{"compound": "3R-GaSe", "system": "biaxial ε∥ = +2%, (0001) plane", "method": "PBE+D3", "strain-induced change in total energy [meV/atom]": 6.224, "half-trace of the in-plane stress tensor (compression negative) [GPa]": 1.960}
{"compound": "MoN", "space_group": "P63/mmc, hexagonal", "system": "biaxial ε∥ = -3%, (0001) plane", "method": "PET-OMat-S (machine-learned potential)", "strain-induced change in total energy [meV/atom]": 40.53, "half-trace of the in-plane stress tensor (compression negative) [GPa]": -22.43}
{"compound": "Al2PAs", "space_group": "P3m1, trigonal", "system": "[0001] axis strained uniaxially by -3%", "method": "PBE", "strain-induced change in total energy [meV/atom]": 8.919, "uniaxial stress (+ tensile, − compressive) [GPa]": -4.257}
{"compound": "In2PAs", "space_group": "P-4m2, tetragonal", "system": "[001] axis strained uniaxially by +1.5%", "method": "PBEsol", "strain-induced change in total energy [meV/atom]": 0.948, "uniaxial stress (+ tensile, − compressive) [GPa]": 0.758}